First-principles data

MACE-MPA-0 (machine-learned potential) gives HfFeH2 (Cmmm) an isotropic shear modulus μ (Hill approximation) of 57.17 GPa, a Hill Young's modulus E<sub>H</sub> of 155.9 GPa, a Poisson's ratio ν<sub>H</sub> in the Hill approximation of 0.364, an aggregate compressional wave velocity V<sub>P</sub> of 4.881 km s⁻¹, a transverse sound velocity v<sub>t</sub> of the polycrystalline aggregate of 2.257 km s⁻¹ and a θ<sub>D</sub> from the mean sound velocity of 367.4 K.